Calculated properties

a-Al0.9La0.1O1.5/4H-SiC interface; dielectric-dependent PBE0 (remark: a learned potential made the glass); computed insulator band gap: 7.065 eV
Ti3AlC2 on InGaP2(001); DFT-r2SCAN; areal energy density of the interface: -1.10 J/m^2
selenium occupying the germanium site at the interface of GaAs grown on (001)-oriented germanium, 2D concentration of 1.55×10¹⁴ atoms per cm²; DFT-HSE06; impurity energy at the interface relative to the Ge interior: -0.50 eV; band offset shift (GaAs − Ge): 0.40 eV
Ta2Co on Si(001); DFT-r2SCAN; areal energy density of the interface: 0.21 J/m^2
1L-phosphorene contacted by Cr(110); r2SCAN+rVV10 (remark: the sheet didn't stay whole); work of separation without relaxation: 5.938 J/m^2; monolayer–substrate separation: 1.702 angstrom; contact work function: 4.997 eV; vacuum level shift on adding the 2D layer: -0.717 eV
HfSi on Ge(110); DFT-r2SCAN; areal energy density of the interface: 1.14 J/m^2
ZrS2 on WSe2; HSE06 with r2SCAN's spin-orbit shift; computed bandgap of WSe2: 1.720 eV; computed bandgap of ZrS2: 1.981 eV
interface of In0.6875Al0.25Ga0.0625P with Al0.5In0.5As, pseudomorphic on InP(110); HSE06 + SOC; barrier height for electrons going from In0.6875Al0.25Ga0.0625P to Al0.5In0.5As: 0.016 eV; barrier height for holes going from In0.6875Al0.25Ga0.0625P to Al0.5In0.5As: -0.220 eV; computed bandgap of In0.6875Al0.25Ga0.0625P: 1.623 eV; computed bandgap of Al0.5In0.5As: 1.420 eV
YCuS2(100) with a MgF2(110) overlayer; r2SCAN+rVV10; ideal work of separation (W_sep): 1.15 J/m^2; minimum interfacial distance: 2.32 angstrom; interface dipole: -0.01 eV
AlInAs2(112) [zincblende (110)] covered by InP(110), fit 2; r2SCAN+rVV10 (remark: not checked against measurements); barrier height for holes going from InP to AlInAs2: -0.19 eV; barrier height for electrons going from AlInAs2 to InP: -0.27 eV
interface of GaAs with In0.125Al0.875As0.4375P0.5625, pseudomorphic on GaAs(001); HSE06 + SOC; barrier height for electrons going from GaAs to In0.125Al0.875As0.4375P0.5625: -0.046 eV; barrier height for holes going from GaAs to In0.125Al0.875As0.4375P0.5625: 0.703 eV; computed bandgap of GaAs: 1.304 eV; computed bandgap of In0.125Al0.875As0.4375P0.5625: 1.961 eV
Ti(0001)/BN(110) (zinc blende structure); r2SCAN+rVV10 with HSE06 band edges; φBn: 3.16 eV
a-Al2Mg2O5/4H-SiC interface; dielectric-dependent PBE0 (remark: a learned potential made the glass); computed insulator band gap: 6.591 eV
Cu2HgSiSe4(010) with a PbS(100) overlayer; r2SCAN+rVV10; ideal work of separation (W_sep): 0.33 J/m^2; minimum interfacial distance: 3.19 angstrom; interface dipole: 0.05 eV
interface of Ga0.25In0.75As with GaSb, pseudomorphic on GaSb(001); HSE06 + SOC; barrier height for electrons going from Ga0.25In0.75As to GaSb: 0.875 eV; barrier height for holes going from Ga0.25In0.75As to GaSb: -0.479 eV; computed bandgap of Ga0.25In0.75As: 0.194 eV; computed bandgap of GaSb: 0.589 eV
YB12 on GaN(000-1); r2SCAN with HSE06 band edges (remark: this method failed its lab check); φBn: -0.02 eV; φBp: 3.17 eV
Pm-3m SrTl(100) on R3c BaB2O4(11-20); r2SCAN+rVV10 with HSE06 band edges (remark: this method failed a lab check: a barrier's change between two metals on one substrate); φBn: 2.53 eV; φBp: 4.19 eV
CoGa on AlN(0001); r2SCAN with HSE06 band edges (remark: this method failed its lab check); φBn: 2.59 eV; φBp: 3.01 eV
ZrSiS(001) contact on ScPdSb(110); r2SCAN+rVV10 with HSE06 band edges (remark: this method failed a lab check: a barrier's change between two metals on one substrate); φBn: 0.57 eV; φBp: -0.17 eV
Sr4P2O(001) with a Nb3B2(110) overlayer; r2SCAN+rVV10; minimum interfacial distance: 2.57 angstrom; interface dipole: 1.28 eV
1L-PtSe2 contacted by Os(0001); r2SCAN+rVV10; work of separation without relaxation: 1.728 J/m^2; monolayer–substrate separation: 2.359 angstrom; contact work function: 5.501 eV; vacuum level shift on adding the 2D layer: -0.423 eV
Au(111) with a Si2N2O(010) overlayer; r2SCAN+rVV10 (remark: this method missed its lab check); cross-plane DC dielectric constant of the film: 6.14
YAg on Si(001); r2SCAN with HSE06 band edges (remark: this method failed its lab check); φBn: 0.08 eV; φBp: 1.04 eV
Ba2MgWO6(111) with a Cu3Sn(100) overlayer; r2SCAN+rVV10 (remark: this method failed a lab check: work of separation); ideal work of separation (W_sep): 0.83 J/m^2
BaSi on Si(111), with segregated Sr; DFT-r2SCAN; areal energy density of the interface: 0.16 J/m^2
NbAu2(11-20) with a NbPd3(001) overlayer; r2SCAN+rVV10; ideal work of separation (W_sep): 4.52 J/m^2; minimum interfacial distance: 2.71 angstrom; ΔΦ (NbPd3 relative to NbAu2): -0.34 eV
AuZn(111) contact on ZrCl2(0001); r2SCAN+rVV10 with HSE06 band edges (remark: this method failed a lab check: a barrier's change between two metals on one substrate); φBn: 1.08 eV; φBp: 0.29 eV
interface of AlN with Ga0.5Al0.5N, pseudomorphic on AlN(10−10); HSE06 + SOC (remark: this method failed a lab check: barrier for holes); barrier height for holes going from AlN to Ga0.5Al0.5N: -0.458 eV
In2Se3-tet on GeS; r2SCAN+rVV10 with HSE06 band edges; barrier height for electrons going from GeS to In2Se3-tet: -0.894 eV
Co in place of Ti at the interface of C49-TiSi2(010) on Si(001), 1.69×10¹⁴ per cm²; DFT-r2SCAN (remark: another sort of site lies lower; a lone dopant may differ; an idealized interface; this method failed its lab check); change in n-type Schottky barrier height (doped − undoped): 0.04 eV
NbZn3 on β-Ga2O3(100); r2SCAN with HSE06 band edges (remark: this method failed its lab check); φBn: 0.39 eV; φBp: 3.79 eV
HfPt3 on Si(111); DFT-r2SCAN; areal energy density of the interface: 0.98 J/m^2